Simulation summary

| formula | space group | case | functional | remark | result |
|---|---|---|---|---|---|
| bare Mo(110) surface | - | Ni atom (bonded to 3 C, and to 4 Mo of the surface) of intact adsorbed NiCp2, coverage 0.89 per nm² | r2SCAN+rVV10 | partly dissociated, with a bond stretched by over 18%; at best metastable, as a reacted form is lower | shortest bond length Ni-C 1.97 Å; longest bond length Ni-C 2.11 Å; shortest bond length Ni-Mo (to the surface) 2.38 Å; longest bond length Ni-Mo (to the surface) 2.84 Å; height above the adsorbate-free surface's top heavy atom 1.8 Å |
| initially bare Ru(10-10), after adsorbing 1.1 S per nm² | - | reaction 1/2 S2(g) → S(surface), 0.92 nm² cell | rev-vdW-DF2//r2SCAN+rVV10 | r2SCAN+rVV10 missed its lab check; r2SCAN+rVV10's magnetism here may be an artefact | mean reaction energy (from zero up to this coverage) -3.59 eV |
| AlH(CH3)2 + TiCl4 → AlH(CH3)Cl + Ti(CH3)Cl3 ligand-exchange transition state in the gas phase | - | singlet path | ωB97X-D3(BJ) | - | Ti-C distance (forming bond) 2.06 Å; Ti-C Mayer bond order (forming bond) 1.10 |
| C-type yttrium(III) oxide | - | Ge substitutional on Y, charge 0, spin 1/2, on the Y site with 6 O at a mean 2.28 Å, about C3 symmetry, nucleus: Y with 6 O at 2.24 to 2.35 Å, 3.79 Å from the atom with the most spin, mean of 3 alike | DD-PBE0 on HSE06 geometries | this charge is never the stable one; the isotropic part lacks core polarization | isotropic ⁸⁹Y hyperfine coupling a -5.36 MHz; axial ⁸⁹Y hyperfine coupling b (A∥ = a + 2b) -0.61 MHz |
| a free-standing (101) film of 8 cation layers cut from tetragonal (P42/nmc) HfO2 | - | indexed on a 3.6 × 3.6 × 5.2 Å cell, with 4 H2O taken up on each face per 45 Å² cell | one-shot HSE06 on r2SCAN+rVV10 orbitals and geometries | not checked against measurements; it may have no barrier to the lower form; sensitive to the arrangement of H; only metastable; the k-mesh can miss a band edge | electron affinity (from the bulk band edge, mean of both faces) 0.05 eV |
| AlClI2 on the (001) face of Al/Cu-terminated η2-CuAl in the b < c < a setting | - | - | r2SCAN+rVV10//rev-vdW-DF2 | the same calculation in rev-vdW-DF2 missed its lab check on binding energies | harmonic free energy of adsorption at 10 Pa (200 °C) -1.18 eV; harmonic free energy of adsorption at 10 Pa (300 °C) -0.91 eV; harmonic free energy of adsorption at 10 Pa (400 °C) -0.65 eV |
| (V_O + H) near the interface of monolayer MoS2 with an overlying amorphous Al2O3 film | - | 1.5 Å into the amorphous Al2O3 from interface 1 | r2SCAN+rVV10 | one site in one model; includes a wider rearrangement of the stack; a lower structure may be missing; not checked against measurements | binding energy (positive if bound) relative to a free H atom (Fermi level at the CBM of monolayer MoS2) 2.48 eV |
| O vacancy near the interface of HfO2/SiO2 on Si(001) (model 2) | - | 4.6 Å into the amorphous HfO2 from interface 3, the second interface of SiO2 with HfO2, at a site bonded to 3 Hf | HISS | one site in one model; one charge is only metastable; not converged with the cell's size; a lower structure may be missing; the same calculation in HSE06 missed its lab check | transition level above valence band of Si (+2/+1) 1.69 eV |
| restructured form of amorphous InGaZnO4 with OH, subsequently with OH swapped for Cl at 3.4/nm² | - | recoil ejection of InCl from the surface, kick along the outward normal to the group InCl as a whole, which has 4 In-O bonds to the surface and whose In lies 1.89 Å below the highest atom, 1.16 nm² cell at 0 K | RPBE on r2SCAN geometries | not checked against measurements; a learned potential made the glass | frozen-atom removal energy (to take neutral InCl far away with every atom frozen) 6.03 eV |
| interstitial H near the interface of Hf0.5Zr0.5O2/SiO2 on Si(001) | - | 0.7 Å into the amorphous SiO2 from interface 1, the upper (001) face of Si against SiO2, bonded to 2 Si at charge +1, bonded to 1 Si at charge -1, Fermi level at the VBM of Si, against H2 molecules | hybrid DFT (HSE06) | one site in one model; not converged with the cell's size; its depth differs with its charge; not checked against measurements | formation energy (charge -1) 2.00 eV |
| bare (0001) surface of β-Si3N4 in a reconstructed form | - | recoil ejection of Si from the surface, kick 50° from the outward normal at a random open azimuth to the Si atom, which has 3 Si-N bonds to the surface and lies 0.66 Å below the highest atom, 1.50 nm² cell at 0 K | r2SCAN+rVV10 on r2SCAN geometries | not checked against measurements | frozen-atom removal energy (to take neutral Si far away with every atom frozen) 13.30 eV |
| intermediate in the gas-phase formation of RuH(GeH3)(CO)3 from Ru(CO)3 and GeH4 via oxidative addition | - | singlet, with both the old and the new bonds | PBE0-D3(BJ)//ωB97X-D3(BJ) (ωB97X-V for some structures) | not checked against measurements | enthalpy at 298 K relative to the separated reactants -121.7 kJ/mol |
| bare α-Al2O3(0001) | - | reaction SiH2(NHtBu)2 → SiH2(NHtBu)* + NHtBu* (dissociative adsorption), 1.37 nm² cell | RPBE//r2SCAN+rVV10 | not checked against measurements | reaction energy (from the separated reactants to the product, at the best site found) -1.03 eV |
| bare Rh(111) | - | ordered monolayer of the phosphonic acid C12H11O3P (R-PO(OH)2 → RPO3H* + ½ H2, R = biphenyl-4-yl), 4.6 molecules per nm², 2 per cell | rev-vdW-DF2 | - | mean number of bonds to the surface 2 per molecule; mean bond length from the molecule's O to the surface's Rh 2.13 Å |
| amorphous In-Zn-O with In:Zn = 2:1 | - | O atom (bonded to 4 In; 3.32 Å from the defect) at interstitial H (charge +1; as a hydroxyl; nearest metals Zn at 2.4 Å, In at 2.6 Å, In at 2.8 Å, In at 2.9 Å and In at 3.0 Å) | DFT (r2SCAN) | not checked against measurements; a learned potential made the glass; the structure isn't a minimum in HSE06; without the cell's charged background, about 0.2 eV higher per unit of positive charge; with the core hole its sign may differ | initial-state O 1s binding-energy shift (relative to its element's mean in the defect-free film) 0.13 eV; initial-state O 1s binding-energy shift (relative to the same atom without the defect) 0.11 eV |
| hydrogenated amorphous carbon (a-C:H, 36 at.% H, C96H54 cell) | - | reaction C-C + HBr → C-Br + H-C of one molecule with one C-C bond, at one 1.55 Å bond picked for a low product, with the attacked C bonded to 1 H and 2 C, and the leaving C to 1 H and 3 C at angles of 103°, 114° and 117° to the bond | r2SCAN+rVV10 | the glass is a bond-switching model; the molecule splits at another bond first | calculated gap of the cell at Γ (in the product) 1.98 eV |
| polar Pca2₁ phase of HfO2 with 12.5 cat.% Ho and compensating vacancies on 3.12% of O sites | - | stress-free, one quasi-random Hf28Ho4O62 cell, single domain, axis 1 the long one and 3 along the polarization as counted from fluorite | DFT (r2SCAN) | not checked against measurements | elastic constant C44 79 GPa; elastic constant C55 62 GPa; elastic constant C66 104 GPa |
| Ge(111), with one H on each top Ge atom | - | etch step (*Ge)GeI3 → *GeI + GeI2(g) (GeI2 leaving; once the site has reacted with 2 HI), 1.25 nm² cell | RPBE//r2SCAN+rVV10 | r2SCAN+rVV10 missed its lab check on barriers; the saddle may be that of another motion | activation barrier 0.23 eV; reverse barrier (from an intermediate) 0.51 eV; overall barrier (largest rise from any state to a later one, desorption included) 0.23 eV |
| tungsten-doped rutile GeO2 (P42/mnm), 6.25% Ge-site substitution, 2.2×10²¹ cm⁻³ | - | periodic array of neutral dopants, at the undoped r2SCAN lattice, site symmetry mmm, no spin-orbit coupling | HSE06 on r2SCAN geometries | not checked against measurements; another form is close in energy, and other methods may prefer it | calculated mean energy of the lowest majority-spin impurity band in the gap (above the valence band edge) 2.02 eV; calculated bottom of the lowest majority-spin impurity band in the gap (above the valence band edge) 1.90 eV; calculated top of the lowest majority-spin impurity band in the gap (above the valence band edge) 2.09 eV; filling of the lowest majority-spin impurity band in the gap 100 %; share on W of the lowest majority-spin impurity band in the gap 77 %; share on W's neighbors of the lowest majority-spin impurity band in the gap 7 % |
| the Σ3 (111)[1-10] symmetric tilt grain boundary in CsCl-type RuAl | - | pulled along its normal at 0 K with the lateral lattice held, 28-site bicrystal 4.2 Å across at its narrowest with boundaries 12 Å apart, 450 eV cutoff, strain counted from the clean bicrystal's length, tension positive | DFT (PBEsol) | not fully relaxed | normal stress (at 19.5% strain) 19.6 GPa; normal stress (at 21% strain) 18.8 GPa |
| tetragonal P4mm PbZr0.5Ti0.5O3(001) ferroelectric capacitor with Al(001) electrodes under short-circuit boundary conditions | - | 16 cation planes thick, ending in (Zr,Ti)O2 below and PbO above, ordered alloy, fcc Al strained to fit the film, abrupt single-domain model, polarized away from the top interface | PBEsol on r2SCAN+rVV10 geometries | not checked against measurements | out-of-plane electric field in the film (negative if it opposes the polarization) -1.8 MV/cm |
| zinc-blende GaP | F-43m | Sb on Ga's site, in its lowest form at each charge | hybrid DFT (HSE06) | not checked against measurements | change in formation energy at a hydrostatic volume change of -1.5% (charge 0) 149 meV; change in formation energy at a hydrostatic volume change of +1.5% (charge 0) -146 meV; change in formation energy at +2% biaxial strain in the (001) plane (charge 0) -246 meV; change in formation energy at +1% strain under uniaxial stress along [110] (charge 0) -102 meV |
| cubic hafnium monocarbide | Fm-3m, #225 | vacancy-assisted Pd migration, on C's site, paired with a vacancy of C | PBEsol on r2SCAN geometries | not checked against measurements | solute-vacancy binding energy (positive if they attract) 0.19 eV |
| the aqueous cleavage of the Si-Cl bond of Si(SiH3)3-Cl (a cluster model of silicon after a halogen's etch) by acid hydrolysis with H3O⁺ | - | 1 further explicit water, etchant at 1 mol/L, direct path with no adduct | ωB97M-V/SMD//B3LYP-D4 | this method missed its lab check; with so few waters the separated reactants lie too high, so the etchant seems too reactive | Gibbs energy of the reactant complex relative to the separated reactants (25 °C) 35.5 kJ/mol |